compound & symmetry & case & method & remark & result \\
\hline
CaIr2B2 & Fddd & - & DFT-PBEsol & - & formation energy -0.7 eV/atom \\
SrY3Zn2 & P4/mmm & keeping the SrCa3Zn2 lattice & DFT-PBEsol & doubtful & Drude plasma energy (along c) 1.697 eV \\
LiNa2BiBr6 & R3 & - & DFT-r2SCAN & without LO-TO splitting & highest zone-center phonon frequency 219 cm-1 \\
SrCaBiI & R3m & - & DFT-PBEsol & - & elastic constant C13 15.65 GPa; elastic constant C33 32.63 GPa; elastic constant C44 13.80 GPa; Poisson's ratio (Hill average) 0.266; longitudinal speed of sound in a polycrystal 2.844 km/s; transverse speed of sound in a polycrystal 1.605 km/s \\
Ba2GdTaO6 & Fm-3m & - & DD-r2SCANH & - & net magnetic moment 0.7 μB/atom \\
Ta2MoN3 & P-62c & - & DFT-HSE06 & without LO-TO splitting & highest zone-center phonon frequency 697 cm-1 \\
CaAuZn3 & I4mm & - & r2SCAN+SOC & - & calculated band gap 0.0 eV \\
PbCO2Cl & C2/m & +2% biaxial strain in the (010) plane, other dimensions held & DFT-PBEsol & - & static dielectric constant 28 \\
InGa4PAs4 & R3m & (0001)-plane biaxial strain: +0.75% & r2SCAN+D4 & - & volume 23 Å³/atom \\
Ca2AgCd & Fm-3m & - & DFT-PBEsol & - & volume 25 Å³/atom \\
HfTiN2O & I4mm & (110)-plane biaxial strain: +1.6% & DFT-r2SCAN & - & lattice constant a 3.899 Å; lattice constant c 10.57 Å; density 5.591 g/cm³; mean distance to the nearest neighbour 1.943 Å; shortest distance from O to its first shell of neighbours 1.798 Å; longest distance from O to its first shell of neighbours 1.989 Å \\
TiNbMoCu & F-43m & -0.5% biaxial strain in the (001) plane & optB88-vdW & - & density of states within about 0.2 eV of the Fermi level 0.984 states/eV per atom; mean Fermi velocity 3.401 10⁵ m/s; energy relative to the unstrained cell 0.355 meV/atom; mean in-plane stress, positive in tension -0.731 GPa \\